| Crystal | Symmetry | Case | Theory | Remark | Result |
|---|---|---|---|---|---|
| (010) PtNiGeSi surface | Pmc2_1, #26 | 17.7 Å thin film | LDA | doubtful: it includes the strain energy of another functional's geometry | E_surf 2.24 J/m^2 |
| Li4Al3GaC4 | P-43m | - | PBEsol | - | hole effective mass (harmonic mean over directions) 0.489 mₑ; shear modulus (VRH average) 134.9 GPa; Young's modulus (Voigt–Reuss–Hill average) 302.1 GPa; highest Γ-point phonon frequency of the simulation cell 668.1 cm^-1; formation energy referenced to the F-43m phases of LiGaC and LiAlC 0.973 meV per atom; Poisson's ratio from the Hill-averaged bulk and shear moduli 0.120 |